Calculated properties

| Formula | Space group | System | Method | Remark | Result |
|---|---|---|---|---|---|
| Pt2LaP | Cmmm, orthorhombic | - | MACE-MPA-0 (machine-learned potential) | without LO-TO splitting | highest zone-center phonon frequency 377 cm-1 |
| Ga2Ir2Fe2TaZr | P-4m2, tetragonal | - | MACE-MPA-0 (machine-learned potential) | - | volume 15 Å³/atom |
| SiTe2 | P2_1/c, monoclinic | - | TPSS | - | hole mass (harmonic mean over directions) 0.423 m_e |
| MoPbF6 | R-3, rhombohedral | - | r2SCAN | doubtful: it includes the strain energy of another functional's geometry | formation energy -2.6 eV/atom |
| Pd8Mn | I4/mmm, tetragonal | ferromagnetic (101) planes stacked antiferromagnetically | PBEsol | - | volume 14 Å³/atom |
| PbLi4P2 | R-3m, rhombohedral | - | MACE-MPA-0 (machine-learned potential) | - | volume 20 Å³/atom |
| PbIn2Cl2Br2 | C2/m, monoclinic | biaxial ε∥ = +1.2%, (001) plane | TPSS | - | theoretical band gap 1.7 eV |
| Pt5Pd3Fe | Imm2, orthorhombic | spin polarization neglected | TASK | - | density of states within about 0.4 eV of the Fermi level 1.685 states/eV per atom |
| Na2H16SO12 | P-1, triclinic | biaxial ε∥ = +0.75%, (001) plane | vdW-DF-C09 | - | theoretical smallest direct gap 5.271 eV |
| LiPt2La3Mg3 | P-62m, hexagonal | - | PET-OMat-S (machine-learned potential) | - | elastic constant C44 27.44 GPa; Poisson's ratio (Hill average) 0.330; longitudinal speed of sound in a polycrystal 3.454 km/s; transverse speed of sound in a polycrystal 1.740 km/s; elastic Debye temperature 199.7 K |
| Ga6Te2Se3S | P3m1 | - | HSE06+D3(BJ) | - | volume 25 Å³/atom |
| Nb6HfP4 | P-6m2, hexagonal | - | PBEsol | - | volume 16 Å³/atom |
| AlInBi4Se8 | P2/m | - | LDA | - | density of states within about 0.4 eV of the Fermi level 0.385 states/eV per atom |
| ZnAu3Y4 | P4/mmm, tetragonal | biaxial ε∥ = -2%, (001) plane | r2SCAN | - | volume 22 Å³/atom |
| HfTi2Zn2Al2 | Cm | Cm order with 50% unlike pairs | SevenNet-0 (machine-learned potential) | - | energy relative to the Cmmm order -0.112 meV/atom |
| BiSn2Cu4Sb | F222, orthorhombic | - | r2SCAN | - | volume 20 Å³/atom |